Computed values

Task: estimate the r²SCAN+rVV10 result for a surface Cu atom (bonded to 9 Cu, and to Si of the adsorbate; level with the adsorbate-free surface's top heavy atom) beside reacted SiCl4 (split into Cl3Si (on Cu) and Cl (on Cu)) on adsorbate-free Cu(111) (areal coverage of 1.14 per square nanometer) (remark: other products may be lower).
Answer: lower end of the Cu–Cu bond-length range 2.46 Å, longest Cu–Cu bond 2.54 Å and Cu(surface)-Si(adsorbate) bond distance 2.22 Å